Computed values

formula  case  theory  remark  result
gaseous TiCl3(dmp)  name: trichloro(3-dimethylaminopropyl)titanium  ωB97M-V//ωB97X-D3(BJ)  the ion is at best metastable  ΔE_relax (cation, neutral geometry → cation geometry) -1.23 eV
gaseous MgCpCl  name: chloro(cyclopentadienyl)magnesium  ωB97M-V//ωB97X-D3(BJ)  -  ΔE_relax (cation, neutral geometry → cation geometry) -0.37 eV
gaseous LaH(tBu)2  name: bis(tert-butyl)hydridolanthanum  ωB97M-V//ωB97X-D3(BJ)  -  ΔE_relax (cation, neutral geometry → cation geometry) -0.92 eV; E(anion, rearranged minimum) − E(anion, neutral geometry) -0.22 eV
gaseous SePh2  name: diphenylselenium  ωB97M-V//ωB97X-D3(BJ)  -  ΔE_relax (cation, neutral geometry → cation geometry) -0.17 eV